DFT results

zinc-blende GaSb, O at the Sb position (O$_\text{Sb}$), N↑ − N↓ equivalent to 1 μB at q = 0 and 0 μB at q = -1, higher-lying local minimum at q = -1 by r2SCAN (remark: one charge is never the lowest (negative U); such energies were too low in their lab check) → vertical defect-to-conduction-band transition energy, initial charge -1 0.34 eV, vertical luminescence energy for valence-band hole capture, initial defect charge -1 0.08 eV
a-In–Ga–Zn–O with cation ratio In:Ga:Zn = 5:1:3, In atom (bonded to 5 O; 3.99 Å from the defect) at interstitial H (charge -1; as H on metal; nearest metals In at 2.0 Å, In at 2.0 Å, Zn at 2.6 Å, Zn at 3.0 Å and Ga at 3.2 Å) by r2SCAN (remark: not checked against measurements; a learned potential made the glass; usually not the lowest form at this charge; without the cell's charged background, about 0.2 eV higher per unit of positive charge; with the core hole its sign may differ) → initial-state In 1s binding energy relative to the average for indium in the defect-free film -0.05 eV, In 1s binding energy shift in the initial-state approximation, relative to the same atom without the defect -0.03 eV
otherwise H-terminated Si(111), reaction Br* + H* → HBr(g) (recombinative desorption) at two neighbouring top atoms (Si-Br and Si-H), lateral cell size 1.15 nm² by HSE06-D3(BJ)//r2SCAN+rVV10 (remark: r2SCAN+rVV10 missed its lab check on barriers; its electronic state is in doubt; the products lie above the transition state; the saddle covers only part of the step) → barrier height ΔE‡ 3.09 eV
interstitial H near the Si$_3$N$_4$/Si(111) interface, amorphous Si$_3$N$_4$ layer, 3.1 Å away from interface 2, bonded to 2 silicon atom(s) when the charge is +1 and 1 when it is -1 by HSE06 (remark: one site in one model; the H stays a proton, with its electrons on the stack's own atoms; this method missed its lab check) → one third of the trace of the 29Si hyperfine tensor A, atom with the most spin, charge state 0 -666.2 MHz